Calculated properties

Crystal  Symmetry  System  Functional  Remark  Static dielectric constant  measured
double perovskite Cs2NaInCl6  -  under biaxial strain of -0.8% in the (001) plane  PBEsol  -  8.3  -
trigonal TiSiC2  P3m1, No. 156  under biaxial strain of -1.5% in the (0001) plane  PBEsol  doubtful  19.9  -
8H-SiC  P6_3mc, No. 186  -  PBEsol  -  10.6  SiC (α, P63mc): static permittivity = 9.7 (298 K)
trigonal ScIn2GaN4  P3m1, No. 156  -  PBE  doubtful  13.7  -
AlSb  F-43m  +2% biaxial strain in the (111) plane  PBEsol  doubtful  13.8  unstrained AlSb (F-43m): static permittivity = 11 (300 K)
tetragonal HfSiO4  I-4m2, No. 119  under biaxial strain of +1.5% in the (001) plane  LDA  -  23.1  unstrained HfSiO4 (amorphous): static permittivity = 15
YScIn2N4  R-3m  -3% uniaxial strain along [11-20]  PBEsol  -  44.5  -
trigonal GaAl2P3  P3m1, No. 156  under biaxial strain of -0.8% in the (0001) plane  LDA  -  11.1  -
tetragonal GeSiC2  P-4m2, No. 115  under biaxial strain of -0.75% in the (001) plane  PBE  -  10.7  -
ZrO2  P42/nmc  -  PBEsol  -  50.0  static permittivity = 26 (tetragonal, ceramic, 298 K, at 100 kHz)
theta-Al2O3  C2/m, No. 12  -2% strain applied along the [001] axis  PBEsol  -  8.7  unstrained Al2O3 (α, corundum, R-3c): static permittivity = 9.5 (at 1 MHz)
orthorhombic GaB2N3  Imm2, No. 44  under biaxial strain of +1.6% in the (001) plane, other dimensions fixed  PBEsol  -  9.6  -
tetragonal Al2AsSb  P-4m2, No. 115  -  PBE  doubtful  12.9  -
wurtzite AlN  P63mc  +2% biaxial strain in the (0001) plane  PBEsol  -  9.0  unstrained AlN (hexagonal, P63mc): static permittivity = 8.5
trigonal SnO2  P3_221, No. 154  -  PBEsol  -  8.5  SnO2 (cassiterite, P42/mnm): static permittivity = 14 (natural mineral, dielectric-liquid separation method)
MgZnO2  P3m1  +2.4% biaxial strain in the (0001) plane  PBE  -  8.4  -
zinc-blende AlAs  -  pressure: 1 GPa  LDA  -  11.4  AlAs (zincblende, F-43m) at ambient pressure: static permittivity = 10.1 (298 K)
orthorhombic GeSiO4  Cmmm, No. 65  under biaxial strain of +3% in the (001) plane, other dimensions fixed  LDA  -  15.2  -
3R-MoSSe  R3m, No. 160  under biaxial strain of +1% in the (0001) plane  PBE+D3(BJ)  -  14.6  -
ZrSiC2  P63mc  -2.25% uniaxial strain along [0001], other dimensions held  r²SCAN  -  17.3  -
orthorhombic LiInSe2  -  under biaxial strain of -3% in the (010) plane, other dimensions fixed  PBEsol  -  8.7  unstrained LiInSe2 (orthorhombic, Pna21): static permittivity = 8.5
akimotoite (MgSiO3)  R-3  -  PBEsol  -  9.4  MgSiO3 (phase not stated): static permittivity = 6 (ceramic, at 1 MHz)
orthorhombic ScGa2N3  Imm2, No. 44  -  PBEsol  -  11.7  -
rhombohedral Mg2SiGeO6  R3, No. 146  under biaxial strain of +1.5% in the (0001) plane  LDA  -  10.2  -